DFT results

formula & space group & case & method & WF [eV] \\
\hline
HfMn$_{3}$NbZn (21$\bar{3}$0) surface & P6$_{3}$mc & - & r2SCAN & 3.82 \\
Cr$_{3}$Mn$_{2}$ (001) surface & P$\bar{4}$2$_{1}$m & - & r2SCAN+rVV10 & 4.08 \\
Co$_{2}$Rh (103) surface & Pnma & - & r2SCAN & 4.70 \\
Mn2IrAl & P4/mmm & (111) surface & r2SCAN & 4.29 \\
D019 Fe3Sn & P63/mmc & (10-10) surface & r2SCAN & 4.52 \\
TiCo2Be & R-3m & (01-18) surface & r2SCAN & 4.43 \\
Fe$_{3}$Ge$_{3}$Mn$_{2}$ (100) surface & Cmcm & - & r2SCAN & 4.89 \\
Ni$_{9}$SiTi$_{2}$ (10$\bar{1}$1) surface & R$\bar{3}$m & no spin & r2SCAN & 4.82 \\